DFT results

| Crystal | System | Method | Remark | Lower limit of log10 of the uptake-rate ratio Cu(111)/SiO2 at 150 °C | Lower limit of log10 of the uptake-rate ratio Cu(111)/SiO2 at 250 °C | Upper bound on log10 of the uptake-rate ratio, Cu(111) to SiO2, at 150 °C | Upper bound on log10 of the uptake-rate ratio, Cu(111) to SiO2, at 250 °C |
|---|---|---|---|---|---|---|---|
| bare Cu(111) vs. a-SiO2 (4.1 OH/nm²) | initial uptake of HfCl4 after the inhibitor methanesulfonic acid (100 Pa; a full layer wherever it stays), precursor at 10 Pa | transition-state theory on optB88-vdW//r2SCAN+rVV10 (no better than guessing on published processes) | r2SCAN+rVV10 missed its lab check on sticking probabilities; first steps on ideal surfaces, not a film's selectivity; one patch of a glass that a learned potential made; the limits are for a further step that takes 1 s or no time; the slab has a lower form; this approach missed its lab check on selectivity; uptake on Cu(111) is rough; uptake on SiO2 may be too low | 0.0 | 6.3 | 9.1 | 8.3 |